Q: What does r2SCAN+rVV10 give for Sb-doped tetragonal (P42/nmc) ZrO2 with Sb on 6.25% of cation sites and compensating vacancies on 1.56% of O sites (stress-free, one quasi-random Zr30Sb2O63 cell)?
A: The mean Bader charge of Sb is 2.01 e, the mean Bader charge of Zr is 2.69 e and the mean Bader charge of O is -1.35 e.

Task: estimate the r2SCAN+rVV10 result for antipolar orthorhombic (Pbca) HfO2 with Sb on 18.8% of the cation sites and compensating vacancies on 4.69% of the O sites (stress-free, one quasi-random Hf26Sb6O61 cell) (remark: a more distorted form of the stress-free antipolar phase is lower).
Answer: mean Bader charge of Sb 1.99 e, mean Bader charge of Hf 2.72 e and mean Bader charge of O -1.36 e